orthorhombic Hf2CSi (Pmn21), antimony dopant on a silicon site, 1/8 substitution | rev-vdW-DF2 | density of states within about 0.4 eV of the Fermi level 0.448 states/eV per atom
hexagonal SrPtAs(11-20) surface (P63/mmc), 4.3 Å slab | r2SCAN meta-GGA (remark: doubtful) | density of states within about 0.4 eV of the Fermi level 0.558 states/eV per atom
trigonal TiTaW2 (P-3m1), hafnium dopant on a titanium site (next to 6 Ta and 8 W), 16.7% Hf doping | RPBE | density of states within about 0.4 eV of the Fermi level 0.999 states/eV per atom
2H-BaCoO3 (P63/mmc), neutral O vacancy, 30-atom cell | DFT (PBEsol) | density of states within about 0.4 eV of the Fermi level 0.467 states/eV per atom | spin polarisation near the Fermi level -65.42 % | net spin moment of the cell 6.001 μB | largest spin moment on one atom 0.918 μB
trigonal NbWSSe3 (P3m1) | PBE+D3(BJ) (remark: doubtful) | density of states within about 0.4 eV of the Fermi level 0.413 states/eV per atom
monoclinic Zr2TiNiSi4 (Pm), gallium dopant on a silicon site (10-fold site), 25% Ga doping | DFT (PBE) | density of states within about 0.4 eV of the Fermi level 0.545 states/eV per atom
trigonal BaSi2, potassium dopant on a barium site, 1/9 substitution | DFT (PBEsol) | density of states within about 0.4 eV of the Fermi level 0.351 states/eV per atom
monoclinic Ti2ZrNbSi8 (Cm) | DFT (PBEsol) | density of states within about 0.4 eV of the Fermi level 0.339 states/eV per atom
orthorhombic MnFe3Co4B4 (Amm2) | r2SCAN meta-GGA | density of states within about 0.4 eV of the Fermi level 0.625 states/eV per atom | spin polarisation near the Fermi level -33.87 % | largest spin moment on one atom 2.373 μB
hexagonal SrCuP (P63/mmc), nickel dopant on a copper site, 12.5% Ni doping | DFT (PBEsol) | density of states within about 0.4 eV of the Fermi level 0.208 states/eV per atom
La2BiO2 (I4/mmm) | DFT (PBEsol) | density of states within about 0.4 eV of the Fermi level 0.171 states/eV per atom
trigonal TaNb3Se8 (P3m1) | GFN1-xTB (tight binding) | density of states within about 0.4 eV of the Fermi level 0.983 states/eV per atom